Formula & Case & Functional & Remark & Result \\
\hline
a Ge dangling bond (backed by three Ge) near the interface of nitrided GeO2 on Ge(001) & 0.9 Å into the Ge from interface 2, Fermi level at the VBM of Ge, against H2 molecules & DFT-HSE06 & one site in one model; not checked against measurements & E^f (q = +1), H-passivated site as reference 0.95 eV; E^f (q = 0), H-passivated site as reference 0.62 eV; E^f (q = -1), H-passivated site as reference 0.68 eV \\
silicon dangling bond with back bonds to two oxygen atoms and one silicon atom near the interface of SiO₂ with Si₀.₇₅Ge₀.₂₅(110) strained to match the silicon lattice & 1.4 Å into the amorphous SiO2 from interface 1, Fermi level at the VBM of Si0.75Ge0.25, against H2 molecules & DFT-HSE06 & one site in one model; not checked against measurements & E^f (q = +1), H-passivated site as reference 1.18 eV; E^f (q = 0), H-passivated site as reference 1.53 eV; E^f (q = -1), H-passivated site as reference 2.76 eV \\
an O dangling bond (backed by two Hf) near the interface of amorphous HfO2 on monolayer WS2 & 1.2 Å into the amorphous HfO2 from interface 1, Fermi level at the VBM of monolayer WS2, against H2 molecules & r²SCAN+rVV10 & one site in one model; not checked against measurements & E^f (q = 0), H-passivated site as reference 2.66 eV; E^f (q = -1), H-passivated site as reference 2.44 eV \\
undercoordinated Si atom with three O neighbours near the interface in model 4 of SiO₂ on Si(001) & d = 3.3 Å into a-SiO₂ from interface 1, EF − EV(Si) = 0, H₂-molecule chemical potential & HISS & one site in one model; not checked against measurements & E^f (q = 0), H-passivated site as reference 2.04 eV; E^f (q = -1), H-passivated site as reference 4.57 eV \\
N dangling bond (backed by three Ga) near the interface of Al₂O₃ on Al₀.₂₅Ga₀.₇₅N(0001) & N-polar Al₀.₂₅Ga₀.₇₅N(0001̄) in contact with Al₂O₃, site in Al₀.₂₅Ga₀.₇₅N 1.2 Å from interface 2, electron chemical potential at the Al₀.₂₅Ga₀.₇₅N VBM, H₂ molecules as reservoir & HISS & one site in one model; not checked against measurements & E^f (q = 0), H-passivated site as reference 2.56 eV; E^f (q = -1), H-passivated site as reference 4.56 eV \\
N DB with three Ga back bonds near the Si₃N₄/GaN interfaces on the polar faces & N-polar GaN(0001̄) in contact with Si₃N₄, site in GaN 1.0 Å from interface 2, electron chemical potential at the GaN VBM, H₂ molecules as reservoir & DFT-r2SCAN & one site in one model; a nearby site is lower; a lower state of another sort isn't counted; not checked against measurements & E^f (q = 0), H-passivated site as reference 1.80 eV \\
undercoordinated Si atom with two Si neighbours and one O neighbour near the interface of a La-doped HfO₂/SiO₂ stack on Si(001) & 0.4 Å into the Si from interface 4, the lower (001) face of Si against SiO2, Fermi level at the VBM of Si, against H2 molecules & DFT-r2SCAN & one site in one model; not checked against measurements & E^f (q = +1), H-passivated site as reference 1.34 eV; E^f (q = 0), H-passivated site as reference 1.33 eV; E^f (q = -1), H-passivated site as reference 2.22 eV \\
dangling bond on an N atom bonded to two Si and one Ga, near Si₃N₄/polar-Al₀.₂₅Ga₀.₇₅N interfaces & 1.4 Å into the amorphous Si3N4 from interface 1, the metal face, (0001), of Al0.25Ga0.75N against Si3N4, Fermi level at the VBM of Al0.25Ga0.75N, against H2 molecules & DFT-r2SCAN & one site in one model; not checked against measurements & E^f (q = -1), H-passivated site as reference 2.84 eV \\